Compound & Symmetry & System & Theory & Remark & Result \\
\hline
the aqueous cleavage of the Si-H bond of Si(SiH3)3-H (a cluster model of silicon) by HF2⁻ with NH4⁺ & - & 3 further explicit waters, etchant at 1 mol/L, its parts already together, associative path & ωB97M-V/C-PCM//B3LYP-D4 & this method missed its lab check & Gibbs energy of the reactant complex relative to the separated reactants (25 °C) 33.8 kJ/mol; Gibbs energy of the first transition state relative to the separated reactants (Si-F forms, 25 °C) 85.4 kJ/mol; Gibbs energy of the intermediate relative to the separated reactants (adduct, 25 °C) 79.1 kJ/mol; Gibbs energy of the second transition state relative to the separated reactants (Si-H breaks and H transfer, 25 °C) 94.4 kJ/mol; Gibbs energy of the product complex relative to the separated reactants (25 °C) -25.4 kJ/mol \\
Me-amd* + SiCl2* formation from SiCl2N(C(CH3)(NCH3))(CH3)* on (111)-oriented, Ni/Si-terminated NiSi & - & Me-amd: N,N'-dimethylacetamidinate & rev-vdW-DF2 & - & N-Si distance in the transition state (breaking bond) 3.10 Å; magnitude of the transition state's imaginary frequency (rigid slab) 90 cm-1; net Bader charge on the adsorbate in the transition state -1.72 e; zero-point correction to the forward barrier -0.06 eV \\
baddeleyite-type hafnium oxide & - & N in an interstitial position (N_i), N↑ − N↓ equivalent to 0 μB at q = -1 and 1 μB at q = -2 & HSE06 + one-dimensional multiphonon theory & one charge is never the lowest (negative U); the carrier changes its orbital on the way; one vibration describes it poorly; from an extrapolated curve; such values missed their lab check badly, and real capture can be far faster & direct multiphonon capture cross-section at 300 K (electron capture at charge -1) 1.3e-24 cm²; direct multiphonon capture cross-section at 450 K (electron capture at charge -1) 3.2e-22 cm²; direct multiphonon capture coefficient at 300 K (electron capture at charge -1) 1.2e-17 cm³/s \\
RuO4 adsorbed on the α-cristobalite SiO2 (101) surface with 2.4 OSiMe3 nm⁻² and 2.4 OH nm⁻² & - & molecularly adsorbed at 0.61 per nm² & ωB97M-V//r2SCAN+rVV10 & not checked against measurements; one of several forms of this termination; at best metastable, as a reacted form is lower in r2SCAN+rVV10 & adsorption energy (negative if bound) -0.56 eV \\
clean tungsten (110) surface & - & reaction HfCl4 → HfCl3* + Cl* at a full inhibitor layer of 1,3-diisopropylimidazol-2-ylidene (bound by IiPr → C9H15N2* + ½ H2; 1.3 per nm²), 1.48 nm² slab cell, gas phase at 10 Pa & transition-state theory on optB88-vdW//r2SCAN+rVV10 & not checked against measurements; with estimated vibrations & Arrhenius activation energy of the reaction from the adsorbed state (250 °C) 0.07 eV; log10 of the rate constant of the reaction from the adsorbed state in s⁻¹ (250 °C) 12.4; log10 of the reverse rate constant in s⁻¹ (250 °C) 11.0; log10 of the forward rate per site in s⁻¹, ignoring the reverse reaction (250 °C) 4.1 \\
P-4m2 phase of Si3Ge with boron substituted for 1.56% of its germanium atoms (1.9×10²⁰ dopants per cm³) & - & ordered alloy, neutral dopants in a periodic supercell, undoped r2SCAN lattice parameters, without SOC & r²SCAN & the same calculation in HSE06 missed its lab check & calculated change in the band gap (undoped host with as many holes in jellium) 0.004 eV; optical effective mass (undoped host with as many holes in jellium) 0.315 m_e; unscreened plasma energy (undoped host with as many holes in jellium) 0.908 eV \\
HfZrO4 & Pc & interstitial H next to interstitial O, polar orthorhombic phase, Hf and Zr in alternate (001) planes, charge 0, spin 1/2, about C1 symmetry, nucleus: O with 2 O at 2.05 to 2.30 Å, 2 Hf at 2.08 to 2.13 Å and 1 Zr at 2.23 Å, part of the defect and with the most spin & r2SCAN on HSE06 geometries & this charge is never the stable one; in a test radical the isotropic part was over 25% off the all-electron value & isotropic ¹⁷O hyperfine coupling a -83.5 MHz; axial ¹⁷O hyperfine coupling b (A∥ = a + 2b) -87.7 MHz \\
gas-phase reaction AlHI2 → AlI + HI & - & - & transition-state theory on ωB97M(2)//PBE0-D3(BJ) with Lindemann falloff & the same calculation in ωB97M-V missed its lab check on main-group rates & log10 of the rate constant in s⁻¹ (300 °C, in 100 Pa of N2) -11.1 \\
clean Si(100)-p(2×2) surface with asymmetric dimers & - & C atom (bonded to 3 H and Al, and to Si of the surface) of intact adsorbed AlHMe2, surface coverage 0.85 nm⁻² & PBEsol ΔSCF on r2SCAN+rVV10 geometries & its lab check passed, but had no case like this; at best metastable, as a reacted form is lower & core-level C 1s binding energy (from the vacuum level of the adsorbate-free surface, calibrated to one measured line) 290.20 eV \\
MoCl5* + Si* → MoCl4* + SiCl* on Si-terminated tetragonal MoSi2(112) & - & - & RPBE//rev-vdW-DF2 & the surface itself rearranges; a lower path, on which other bonds change too, may exist; further bonds break past the saddle & activation barrier from the separately adsorbed reactants 0.73 eV \\
the gas-phase dissociation SiF3O → SiOF2 + F & - & - & B2GP-PLYP-D3(BJ)//ωB97X-D3(BJ) & not checked against measurements & bond dissociation energy at 0 K 4.13 eV \\
the gas-phase dissociative electron attachment e⁻ + HfI → Hf + I⁻ & - & - & r2SCAN-D4//ωB97X-D3(BJ) & not checked against measurements; an atom's spin-orbit lowering may be too small & thermochemical threshold energy at 0 K 0.49 eV \\